Calculated properties

| Compound | Space group | Case | Method | Remark | Result |
|---|---|---|---|---|---|
| dissociative electron ionisation of an isolated IrS molecule into Ir⁺, neutral S and 2 outgoing electrons | - | - | ωB97M-V//ωB97X-D3(BJ) | not checked against measurements; includes a large, rough spin-orbit shift; a ground state's spin is unsure | thermochemical threshold at 0 K 12.92 eV |
| wurtzite GaN with B on 8.33% of the cation sites | - | stress-free, one quasi-random Ga44B4N48 cell, uniform polarization reversal through the layered hexagonal structure | r²SCAN | - | P_s = ΔP/2 along the c axis 137.6 μC cm⁻² |
| reaction RuO(hfac)* → Ru(hfac)* + O* on Ru(0001) | - | hfac: hexafluoroacetylacetonate | harmonic transition-state theory on RPBE//rev-vdW-DF2 | - | 200 °C forward rate constant, log10(k/s⁻¹) 7.4; 300 °C forward rate constant, log10(k/s⁻¹) 8.3; 400 °C forward rate constant, log10(k/s⁻¹) 9.0; log10 of the reverse rate constant in s⁻¹ at 300 °C, per site at unit coverages 6.7 |
| wurtzite AlN with Zn on 37.5% of the cation sites and Mo on 12.5% of the cation sites | - | stress-free, one quasi-random Al24Zn18Mo6N48 cell | r2SCAN+rVV10 | not checked against measurements; only r2SCAN+rVV10 found the lowest electronic state; an electronic state is unsure | unit-cell parameter a 3.201 Å; lattice parameter c 5.101 Å |
| cleavage of the Si–Si bond in the Si cluster model SiH2(SiH3)-SiH3 by aqueous NH2O⁻ | - | 3 added explicit waters, c(etchant) = 1 mol/L, along the associative path | ωB97M-V/SMD//B3LYP-D4 | this method missed its lab check | ΔE_elec of the reactant complex vs. separated reactants -36.5 kJ/mol; E_el(TS1, Si-O formation) − E_el(separated reactants) -36.7 kJ/mol; ΔE_elec of the first intermediate (adduct) vs. separated reactants -50.7 kJ/mol; electronic energy at the second saddle point (breaking Si···Si bond) with the separated reactants taken as zero -11.7 kJ/mol; E_elec rel. to isolated reactants (2nd intermediate, bond broken, new group on centre) -14.7 kJ/mol; E_elec(TS3, H transfer) − ΣE_elec(isolated reactants) 21.6 kJ/mol |
| dicobalt hexacarbonyl tert-butylacetylene adsorbed on hydroxylated α-Al2O3(0001), with 15.3 bridging OH per nm² | - | non-dissociative adsorption, θ = 0.73 nm⁻² | RPBE-D3//r2SCAN+rVV10 | not checked against measurements | E_slab+ads − E_slab − E_ads,free -1.09 eV |
| amorphous Ga-Zn-O with Ga:Zn = 1:1 | - | Ga atom (bonded to 4 O at 1.83 to 1.88 Å), melt-quench model no. 1, without defects | LAK on r2SCAN geometries | such values missed their lab check; a learned potential made the glass | quadrupole interaction constant C_Q of the ⁷¹Ga nucleus 20.4 MHz |
| amorphous In-Ga-Zn oxide (In:Ga:Zn = 2:1:1) | - | O atom (bonded to 3 In; 3.97 Å from the defect) at an O vacancy holding one H (charge -1; as H on metal; the missing O was bonded to 1 In, 1 Ga and 2 Zn; nearest metals In at 1.8 Å, Zn at 2.0 Å, Zn at 2.3 Å, Ga at 2.7 Å and Ga at 3.5 Å) | HSE06 on r2SCAN geometries | such values missed their lab check; a learned potential made the glass; it may ionize in a larger cell; metals trap two of the electrons, and in HSE06 such forms are almost never as stable as charge +1 | ¹⁷O QCC (C_Q) 5.16 MHz |
| ZnInGaO4 | R3m | S on O's site, ordered model, (1 Ga + 3 Zn)-coordinated O site, neutral, 1e20 defects/cm³, averaged over directions | HSE06 (partly with r2SCAN force constants) + T-matrix and Boltzmann transport | the same calculation in r2SCAN missed its lab check; the real, disordered material conducts heat much less well; probably a little high, from the phonon mesh | lattice thermal conductivity reduction at room temperature 13 %; increase in thermal resistivity at room temperature 6.0 m K/kW |
| a-Si3N4 slab terminated by NH2 (4.3 nm⁻²) and NH (4.3 nm⁻²) | - | reaction MoOF4 → MoOF3* + F* at a full inhibitor layer of acetic acid (bound by AcOH + NH2* → C2H3O2* + NH3; 4.3 per nm²), surface cell area 1.16 nm², p = 10 Pa | transition-state theory on HSE06-D3(BJ)//r2SCAN+rVV10 | not checked against measurements; from a constrained structure, not a true saddle; its edge-sharing tetrahedra may be unusually reactive; one patch of a glass that a learned potential made; other bonds change too; the product can fall back, so it assumes a further step that takes 1 s; the slab has a lower form; the true top may be higher; with estimated vibrations | common logarithm of the net per-site reaction rate in s⁻¹ at 250 °C, competition from other reactions ignored -1.2; common logarithm of the net per-site reaction rate in s⁻¹ at 400 °C, competition from other reactions ignored -3.3; common logarithm of the net per-site reaction rate in s⁻¹ at 550 °C, competition from other reactions ignored -5.0 |
| clean Co(0001) | - | C atom (in C4H10Al; bonded to 2 H, C and Al; C-C 1.53 Å, C-Al 2.03 Å) of reacted AlEt3 (split into C4H10Al (on Co) and C2H5 (on Co)), surface coverage 1.19 nm⁻² | r2SCAN on r2SCAN+rVV10 geometries | other products may be lower | ground-state q_Bader(C) -0.65 e; Bader charge of C with the core hole (hole charge included) -1.30 e; core-hole-induced increase in the adsorbate's Bader electron count (overestimates CT) 0.64 |
| reaction Ti(NH2)CpCl* → TiCpCl* + NH2* on N/Ti-terminated TiN(100) | - | - | RPBE//rev-vdW-DF2 | - | E_TS − E_IS, with the adsorbed reactant as initial state 1.21 eV |